Simulation summary

Compound	Symmetry	Case	Theory	Remark	Result
ordered Ta0.75Nb0.25Ir2	P1, #1	-	OFR2	-	DOS within ~0.4 eV of EF 0.628 states/eV per atom
Sr2Pt3Zn4In intermetallic	C222, #21	Ni_Zn center (site 1 of 3), 1 in 12	BEEF-vdW	-	energy of substitution 1.0 eV
Cd5HgS3Se3	Cm	Zn substituting for Cd (site 1 of 5), 1 in 15	r²SCAN	-	lattice parameter a 15.65 angstrom; b 4.240 angstrom; unit-cell edge length c 10.07 angstrom; average bond length at the dopant site (4 nearest neighbors) 2.434 angstrom; relative change in volume per atom -1.323 %
PtNiCu2 intermetallic	I4/mmm, #139	Co_Ni center, 1 in 8	r²SCAN	doubtful	near-EF spin polarization -33.44 %; M_tot per cell 5.656 Bohr magnetons